Simulation summary

Crystal, Symmetry, System, Functional, Result
AgCuAl, "P3m1, No. 156", +2.4% uniaxial strain along [0001], vdW-DF2, "near-Fermi-level density of states (DOS, window half-width ≈ 0.2 eV) 0.297 states/eV per atom; Fermi velocity averaged over the Fermi surface 9.727 10⁵ m/s"
RuCoSi4, "R-3m, No. 166", at 5 GPa, PBE, "near-Fermi-level density of states (DOS, window half-width ≈ 0.2 eV) 0.312 states/eV per atom"
beta-zirconium monosilicide, -, -, LDA, "near-Fermi-level density of states (DOS, window half-width ≈ 0.2 eV) 0.263 states/eV per atom"
Hf2Ti3SiCN3, Imm2, at 1.5 GPa, PBE, "near-Fermi-level density of states (DOS, window half-width ≈ 0.2 eV) 0.415 states/eV per atom"